Computed values

Crystal  Case  Functional  Remark  a_iso(¹⁴N) [MHz]  Nitrogen-14 anisotropic hyperfine parameter (A∥ − a)/2 [MHz]  C_Q(¹⁴N) [MHz]  η_Q  net spin within the atom's Voronoi cell [electrons]  N_s↑ − N_s↓ in the atom's PAW sphere [electrons]
alpha-GaN  gallium vacancy complexed with germanium replacing gallium, charge +1, spin 3/2, about C1 symmetry, nucleus: N with 3 Ga at 1.93 to 1.94 Å, with the most spin  HSE06 hybrid DFT  the ground state is unsure  11.6  13.0  4.41  0.03  0.870  0.023